Compound & Theory & Distance to the nearest Hf atom (at the easiest hop's saddle) [Å] & Height above the clean surface's outermost atom (at the easiest hop's saddle) [Å] & Magnitude of its Hirshfeld spin moment (at the easiest hop's saddle) [μB] \\
\hline
single ruthenium atom on the (0001) face of hafnium & DFT (PBEsol) & 2.47 & 1.71 & 0.00 \\